Calculated properties

At the OFR2 level, tetragonal PdPt2Co (space group P4/mmm) (↑↓↑↓ spin order) shows a net moment of 0.0 μB per atom.

At the OFR2 level, rhombohedral Sn3In3Au4Sb2 (space group R3m) (-0.5% (0001) biaxial strain) shows a theoretical band gap of 0.0 eV.